- In$_{4}$PAsSb$_{2}$ in P$\bar{4}$m2, $\mathrm{Sn_{Sb}}$ center, 1-in-8 replacement: LDA (remark: doubtful) total magnetic moment per cell 0.179 Bohr magnetons, maximum atom-resolved spin moment 0.061 Bohr magnetons
- AuBaGe, (11$\bar{2}$0) slab, around 9 Å in thickness, indices relative to the ordered structure's axes, outermost Ba exchanged for La: PBEsol electronic density of states near the Fermi level (within about 0.2 eV) 0.805 states/eV per atom